Task: estimate the r²SCAN+rVV10 result for La in place of Hf paired with a vacancy of O at the 180° domain wall on (010) in polar orthorhombic (Pca21) HfO2 (with the tetragonal pattern reversed and the polar layers in register, which is locally Pbca, charge +1, defect at (0, 0, 0) and (-0.25, -0.25, -0.25) of the non-polar parent's cell, 3-fold O site, one defect per 53 Å² of wall) (remark: not checked against measurements; the defect changes its form as the wall passes; a layer can be half reversed, so the wall's places are only nominal; uncorrected for its images' field, which can attract the wall).
Answer: binding energy to the wall (positive if they attract) -0.020 eV

Q: What does r²SCAN on r²SCAN+rVV10 geometries give for ytterbium substituted for lithium at the 180° domain wall on the (11-20) plane of LiNbO3 (space group R3c) (wall of Y type, charge +2, defect at (0.25, 0.25, 0.25) in the non-polar parent phase's rhombohedral cell, coverage of one defect per 82 Å² of wall) (remark: not checked against measurements; uncorrected for its images' field, which can attract the wall)?
A: The binding energy to the wall (positive if they attract) is 0.024 eV and the size of its energy difference between the two domains is 0.001 eV.

Q: What does LDA on r²SCAN+rVV10 geometries give for zirconium substituted on the hafnium site at the 180° domain wall on (100) in ferroelectric Pca2_1 HfO2 (no sign change of the tetragonal X2⁻ mode, polar layers in register, net charge 0, defect at fractional position (0.5, 0, 0.5) of the nonpolar parent, wall area 51 Å² per defect) (remark: not checked against measurements; the fixed cell favours places midway through a step)?
A: The binding energy to the wall (positive if they attract) is 0.002 eV.

Task: estimate the LDA on r²SCAN+rVV10 geometries result for Si in place of Al at the 180° domain wall on (21-30) in wurtzite AlN (an IDB* with a kink every 2½ cells, whose step moves those kinks, at -2% biaxial strain across the polar axis, charge +1, one defect per 81 Å² of wall) (remark: not checked against measurements; uncorrected for its images' field, which can attract the wall).
Answer: binding energy to the wall (positive if they attract) 0.103 eV and size of its energy difference between the two domains 0.000 eV

Task: estimate the LDA on r²SCAN+rVV10 geometries result for a vacancy of Pb paired with a vacancy of O at the 180° domain wall on (100) in tetragonal PbTiO3 (with a and b clamped to SrTiO3, charge 0, defect at (0, 0, 0) and (-0.5, 0, -0.5) of the non-polar parent's cell, one defect per 65 Å² of wall) (remark: not checked against measurements).
Answer: binding energy to the wall (positive if they attract) 0.285 eV and size of its energy difference between the two domains 0.469 eV

Q: What does PBEsol on r²SCAN+rVV10 geometries give for Fe in place of Ti paired with a vacancy of O at the head-to-tail 90° domain wall on (101) in tetragonal PbTiO3 (charge +1, defect at (0.5, 0.5, 0.5) and (0.5, 0.5, 1) of the non-polar parent's cell, one defect per 89 Å² of wall) (remark: not checked against measurements; the periodic cell distorts the wall's potential step; uncorrected for its images' field, which can attract the wall)?
A: The binding energy to the wall (positive if they attract) is 0.108 eV and the size of its energy difference between the two domains is 0.426 eV.

Task: estimate the HSE06 on r²SCAN+rVV10 geometries result for N in place of O at the 180° domain wall on (010) in polar orthorhombic (Pca21) HfO2 (with the tetragonal pattern reversed and the polar layers in register, which is locally Pbca, at +1% biaxial strain across the polar axis, charge -1, defect at (0.25, 0.75, 0.25) of the non-polar parent's cell, 3-fold O site, one defect per 53 Å² of wall) (remark: not checked against measurements; uncorrected for its images' field, which can attract the wall).
Answer: binding energy to the wall (positive if they attract) 0.076 eV and size of its energy difference between the two domains 0.001 eV

Q: What does HSE06 on r²SCAN+rVV10 geometries give for (Sc_Al, V_N) defect pair at the 180° domain wall parallel to (10-10) in hexagonal wurtzite AlN (zigzag 180° wall of IDB* type, supercell charge +1, defect coordinates (0.333, 0.667, 0), (0.333, 0.667, 0.5) in the cell of the non-polar parent, A = 93 Å² per defect) (remark: not checked against measurements; uncorrected for its images' field, which can attract the wall)?
A: The binding energy to the wall (positive if they attract) is 0.235 eV and the size of its energy difference between the two domains is 0.204 eV.

Q: What does PBEsol on r²SCAN+rVV10 geometries give for a vacancy of Al at the 180° domain wall on (11-20) in wurtzite AlN (the armchair inversion boundary, charge -3, one defect per 107 Å² of wall) (remark: not checked against measurements; uncorrected for its images' field, which can attract the wall)?
A: The binding energy to the wall (positive if they attract) is 0.426 eV and the size of its energy difference between the two domains is 0.000 eV.

Task: estimate the HSE06 on r²SCAN+rVV10 geometries result for an Y_Zr–V_O pair at the 180° domain wall lying in the (100) plane of the polar o-phase (Pca2₁) of ZrO2 (with the tetragonal pattern reversed and the polar layers in register, charge +1, defect at (0, 0, 0) and (0.25, -0.25, 0.25) of the non-polar parent's cell, 3-fold O site, one defect per 51 Å² of wall) (remark: not checked against measurements; the defect changes its form as the wall passes; a layer can be half reversed, so the wall's places are only nominal; the wall slides freely from some places; the wall is held partway through a step, so it depends on the defects' spacing; uncorrected for its images' field, which can attract the wall).
Answer: binding energy to the wall (positive if they attract) 1.395 eV

Q: What does LDA on r²SCAN+rVV10 geometries give for a vacancy of O at the 180° domain wall on (010) in polar orthorhombic (Pca21) HfO2 (with the tetragonal pattern kept and the polar layers in register, charge +1, defect at (0.25, 0.75, 0.25) of the non-polar parent's cell, 3-fold O site, one defect per 53 Å² of wall) (remark: not checked against measurements; a lower form on the path isn't counted; uncorrected for its images' field, which can attract the wall)?
A: The binding energy to the wall (positive if they attract) is 0.067 eV.

Q: What does HSE06 on r²SCAN+rVV10 geometries give for tungsten substituted for niobium at the 180° domain wall on the (11-20) plane of LiNbO3 (space group R3c) (wall of Y type, charge +1, defect at (0, 0, 0) in the non-polar parent phase's rhombohedral cell, coverage of one defect per 82 Å² of wall) (remark: not checked against measurements; uncorrected for its images' field, which can attract the wall)?
A: The binding energy to the wall (positive if they attract) is 0.006 eV and the size of its energy difference between the two domains is 0.004 eV.

Task: estimate the r²SCAN on r²SCAN+rVV10 geometries result for yttrium substituted on the hafnium site at the 180° domain wall on (100) in ferroelectric Pca2_1 Hf0.5Zr0.5O2 (with the tetragonal pattern reversed and the polar layers in register, cations ordered in planes that alternate along c, charge -1, defect at (0, 0, 0) of the non-polar parent's cell, one defect per 51 Å² of wall) (remark: not checked against measurements; uncorrected for its images' field, which can attract the wall).
Answer: binding energy to the wall (positive if they attract) 0.111 eV and size of its energy difference between the two domains 0.004 eV

Q: What does LDA on r²SCAN+rVV10 geometries give for yttrium substituted on the hafnium site at the 180° domain wall on (100) in ferroelectric Pca2_1 HfO2 (with the tetragonal pattern reversed and the polar layers in register, charge -1, defect at (0, 0, 0) of the non-polar parent's cell, one defect per 51 Å² of wall) (remark: not checked against measurements; uncorrected for its images' field, which can attract the wall)?
A: The binding energy to the wall (positive if they attract) is 0.134 eV and the size of its energy difference between the two domains is 0.001 eV.

Task: estimate the PBEsol on r²SCAN+rVV10 geometries result for hafnium substituted on the zirconium site at the 180° domain wall on (010) in ferroelectric Pca2_1 Hf0.5Zr0.5O2 (Pbca-like wall with tetragonal mode reversed and polar layers in registry, layered cation order along c, q = 0, defect at (0.5, 0, 0.5) in the nonpolar parent cell, one defect per 53 Å² of wall) (remark: not checked against measurements).
Answer: binding energy to the wall (positive if they attract) 0.005 eV and size of its energy difference between the two domains 0.000 eV

Q: What does r²SCAN on r²SCAN+rVV10 geometries give for a vacancy of O at the 180° domain wall on (100) in polar orthorhombic (Pca21) ZrO2 (with the tetragonal pattern kept and the polar layers in register, charge +2, defect at (0.25, 0.75, 0.25) of the non-polar parent's cell, 3-fold O site, one defect per 51 Å² of wall) (remark: not checked against measurements; the defect changes its form as the wall passes; a layer can be half reversed, so the wall's places are only nominal; the wall slides freely from some places; the fixed cell favours places midway through a step; uncorrected for its images' field, which can attract the wall)?
A: The binding energy to the wall (positive if they attract) is 0.510 eV.

Task: estimate the HSE06 on r²SCAN+rVV10 geometries result for N in place of O at the 180° domain wall on (010) in polar orthorhombic (Pca21) Hf0.5Zr0.5O2 (with the tetragonal pattern reversed and the polar layers in register, which is locally Pbca, cations ordered in planes that alternate along c, at +1% biaxial strain across the polar axis, charge -1, defect at (0.25, 0.75, 0.25) of the non-polar parent's cell, 3-fold O site, one defect per 53 Å² of wall) (remark: not checked against measurements; uncorrected for its images' field, which can attract the wall).
Answer: binding energy to the wall (positive if they attract) 0.066 eV and size of its energy difference between the two domains 0.000 eV

Task: estimate the HSE06 on r²SCAN+rVV10 geometries result for hafnium substituted for niobium at the 180° domain wall on the (11-20) plane of LiNbO3 (space group R3c) (wall of Y type, charge -1, defect at (0.5, 0.5, 0.5) in the non-polar parent phase's rhombohedral cell, coverage of one defect per 82 Å² of wall) (remark: not checked against measurements; uncorrected for its images' field, which can attract the wall).
Answer: binding energy to the wall (positive if they attract) 0.122 eV and size of its energy difference between the two domains 0.002 eV

Q: What does PBEsol on r²SCAN+rVV10 geometries give for Mg on the Al site at the 180° domain boundary on the (21-30) plane in wurtzite AlN (IDB* kinked at intervals of 2½ cells, wall step carried by those kinks, +2% equibiaxial strain normal to P, charge -1, areal defect density on the wall of 1 per 82 Å²) (remark: not checked against measurements; uncorrected for its images' field, which can attract the wall)?
A: The binding energy to the wall (positive if they attract) is 0.102 eV and the size of its energy difference between the two domains is 0.000 eV.

Task: estimate the PBEsol on r²SCAN+rVV10 geometries result for Hi⁺ bonded to O at the 180° domain boundary on the (100) plane in polar Pca2₁ ZrO2 (tetragonal order retained and polar layers in registry across the DW, defect charge +1, site (0.25, 0.75, 0.25) of the nonpolar reference cell, O site coordination 3, 1 defect/51 Å² of DW) (remark: not checked against measurements; the fixed cell favours places midway through a step; uncorrected for its images' field, which can attract the wall).
Answer: binding energy to the wall (positive if they attract) -0.003 eV

Task: estimate the HSE06 on r²SCAN+rVV10 geometries result for In on the Al site at the 180° domain boundary on the (21-30) plane in wurtzite AlN (IDB* with kinks 2.5 u.c. apart, migration step = shift of the existing kinks, q = 0, A_wall = 82 Å² per defect) (remark: not checked against measurements).
Answer: binding energy to the wall (positive if they attract) 0.020 eV and size of its energy difference between the two domains 0.000 eV

Q: What does HSE06 on r²SCAN+rVV10 geometries give for Hf_Ti at the 180° (100) domain wall in tetragonal PbTiO3 (a and b locked to those of SrTiO3, defect with q = 0 at (0.5, 0.5, 0.5) (non-polar parent cell, fractional), A_wall = 65 Å² per defect) (remark: not checked against measurements)?
A: The binding energy to the wall (positive if they attract) is 0.104 eV and the size of its energy difference between the two domains is 0.001 eV.

Q: What does r²SCAN+rVV10 give for Mg in place of Al paired with Hf in place of Al at the 180° domain wall on (10-10) in wurtzite AlN (the zigzag inversion boundary IDB*, charge 0, defect at (0.333, 0.667, 0) and (-0.667, -0.333, 0) of the non-polar parent's cell, one defect per 93 Å² of wall) (remark: not checked against measurements)?
A: The binding energy to the wall (positive if they attract) is 0.064 eV and the size of its energy difference between the two domains is 0.000 eV.

Q: What does HSE06 on r²SCAN+rVV10 geometries give for an Y_Al + O_N complex at the (10-10)-plane 180° domain wall in wurtzite AlN (zigzag 180° wall of IDB* type, supercell charge +1, defect coordinates (0.333, 0.667, 0), (-0.333, 0.333, 0) in the cell of the non-polar parent, A = 93 Å² per defect) (remark: not checked against measurements; uncorrected for its images' field, which can attract the wall)?
A: The binding energy to the wall (positive if they attract) is 0.208 eV and the size of its energy difference between the two domains is 0.000 eV.

Task: estimate the LDA on r²SCAN+rVV10 geometries result for magnesium substituted for lithium at the 180° domain wall on the (11-20) plane of LiNbO3 (space group R3c) (wall of Y type, charge +1, defect at (0.25, 0.25, 0.25) in the non-polar parent phase's rhombohedral cell, coverage of one defect per 82 Å² of wall) (remark: not checked against measurements; uncorrected for its images' field, which can attract the wall).
Answer: binding energy to the wall (positive if they attract) -0.003 eV and size of its energy difference between the two domains 0.006 eV

Q: What does r²SCAN on r²SCAN+rVV10 geometries give for C on the N site at the 180° domain boundary on the (10-10) plane in wurtzite AlN (IDB* in the zigzag orientation, -2% equibiaxial strain transverse to the polarization, -1 charge state, 92 Å² of boundary per defect) (remark: not checked against measurements; uncorrected for its images' field, which can attract the wall)?
A: The binding energy to the wall (positive if they attract) is 0.041 eV and the size of its energy difference between the two domains is 0.000 eV.

Q: What does LDA on r²SCAN+rVV10 geometries give for Zr in place of Al at the 180° domain wall on (10-10) in wurtzite AlN (the zigzag inversion boundary IDB*, charge +1, one defect per 185 Å² of wall) (remark: not checked against measurements; uncorrected for its images' field, which can attract the wall)?
A: The binding energy to the wall (positive if they attract) is 0.057 eV and the size of its energy difference between the two domains is 0.000 eV.

Q: What does LDA on r²SCAN+rVV10 geometries give for the bismuth impurity occupying the lead site at a head-to-tail 90° domain wall parallel to (101) in the tetragonal phase of PbTiO3 (net defect charge +1, site x = 0, y = 0, z = 0 in the nonpolar parent's cell, 89 Å² of domain boundary per defect) (remark: not checked against measurements; the periodic cell distorts the wall's potential step; uncorrected for its images' field, which can attract the wall)?
A: The binding energy to the wall (positive if they attract) is 0.084 eV and the size of its energy difference between the two domains is 0.002 eV.

Q: What does HSE06 on r²SCAN+rVV10 geometries give for Yb on the Al site at the 180° domain boundary on the (21-30) plane in wurtzite AlN (IDB* with kinks 2.5 u.c. apart, migration step = shift of the existing kinks, q = 0, A_wall = 82 Å² per defect) (remark: not checked against measurements)?
A: The binding energy to the wall (positive if they attract) is 0.057 eV and the size of its energy difference between the two domains is 0.000 eV.

Q: What does LDA on r²SCAN+rVV10 geometries give for a proton bound to O at the 180° domain wall on (100) in polar orthorhombic (Pca21) Hf0.5Zr0.5O2 (with the tetragonal pattern reversed and the polar layers in register, cations ordered in planes that alternate along c, charge +1, defect at (0.25, 0.75, 0.25) of the non-polar parent's cell, 3-fold O site, one defect per 51 Å² of wall) (remark: not checked against measurements; uncorrected for its images' field, which can attract the wall)?
A: The binding energy to the wall (positive if they attract) is 0.347 eV and the size of its energy difference between the two domains is 0.003 eV.

Task: estimate the LDA on r²SCAN+rVV10 geometries result for an Al_Hf–V_O pair at the 180° domain wall lying in the (010) plane of the polar o-phase (Pca2₁) of HfO2 (no sign change of the tetragonal order parameter at the wall, polar sheets in register, charge +1 defect at (x, y, z) = (0, 0, 0) and (0.25, -0.25, 0.25) of the nonpolar parent cell, 3-fold O site, one such defect every 53 Å² of wall) (remark: not checked against measurements; the defect partly reverses its neighbours; the wall slides freely from some places; uncorrected for its images' field, which can attract the wall).
Answer: binding energy to the wall (positive if they attract) 0.377 eV

Q: What does r²SCAN on r²SCAN+rVV10 geometries give for Hf on the Al site at the 180° domain boundary on the (21-30) plane in wurtzite AlN (IDB* kinked at intervals of 2½ cells, wall step carried by those kinks, +4% equibiaxial strain normal to P, charge +1, areal defect density on the wall of 1 per 83 Å²) (remark: not checked against measurements; uncorrected for its images' field, which can attract the wall)?
A: The binding energy to the wall (positive if they attract) is 0.126 eV and the size of its energy difference between the two domains is 0.000 eV.